Calculated properties

AgTeCl$_{5}$F (space group I4mm, No. 107) | PBEsol+D3(BJ) | electronic density of states near the Fermi level (within about 0.4 eV): 0.178 states/eV per atom
Y$_{2}$Ni$_{4}$ZnAs$_{3}$ (space group C222, No. 21), $\mathrm{Au_{Ni}}$ defect (site 2 of 3), 1 of 12 replaced | r2SCAN+rVV10 | electronic density of states near the Fermi level (within about 0.4 eV): 0.492 states/eV per atom
Zr$_{5}$RuSb$_{3}$ (space group P6$_{3}$/mcm, No. 193) | rev-vdW-DF2 | electronic density of states near the Fermi level (within about 0.4 eV): 0.779 states/eV per atom
Ta$_{4}$V$_{3}$Rh (space group P4/mmm, No. 123), $\mathrm{Mo_{Ta}}$ defect, 1 of 16 replaced | DFT-r2SCAN | electronic density of states near the Fermi level (within about 0.4 eV): 1.021 states/eV per atom
MAX-phase Ta$_{2}$GaC | r2SCAN+rVV10 | electronic density of states near the Fermi level (within about 0.4 eV): 0.326 states/eV per atom
MgYAu$_{4}$Al$_{2}$ (space group R-3m, No. 166), $\mathrm{v_{Mg}}^{0}$ defect, 32 atoms per supercell | SCAN+rVV10 | electronic density of states near the Fermi level (within about 0.4 eV): 0.348 states/eV per atom
LuMn4Al8 (space group C2/m), Pb substituting for Al (14-fold site), 1 in 16 | DFT-PBEsol | electronic density of states near the Fermi level (within about 0.4 eV): 0.692 states/eV per atom
Nb$_{4}$AlSnC$_{2}$ (space group P-6m2, No. 187), $\mathrm{B_{C}}$ defect, 1 of 8 replaced | DFT-PBEsol | electronic density of states near the Fermi level (within about 0.4 eV): 0.447 states/eV per atom
Mo2 S8 Ti1 W1 (space group Imm2, No. 44), neutral Mo vacancy (VMo), 24-atom cell | rVV10 (remark: doubtful: the cell, or its vacuum, may be too small for this result) | electronic density of states near the Fermi level (within about 0.4 eV): 0.479 states/eV per atom
Nb$_{2}$CSb (space group R-3m, No. 166), $\mathrm{Ge_{Sb}}$ defect, 1 of 13 replaced | r2SCAN+D3(BJ) | electronic density of states near the Fermi level (within about 0.4 eV): 0.615 states/eV per atom
HfCoSi (space group Pnma, No. 62) | BEEF-vdW | electronic density of states near the Fermi level (within about 0.4 eV): 0.715 states/eV per atom
Zr$_{2}$PtPdAl$_{2}$ (space group P-6m2, No. 187), $\mathrm{Au_{Pd}}$ defect, 1 of 6 replaced | DFT-HSE06 | electronic density of states near the Fermi level (within about 0.4 eV): 0.460 states/eV per atom